* η-Zr$_{3}$Zn$_{3}$O: r2SCAN volume 15.8 Å^3/atom
* Li$_{2}$CoO$_{2}$ (P$\bar{3}$m1, No. 164): r2SCAN+U volume 8.6 Å^3/atom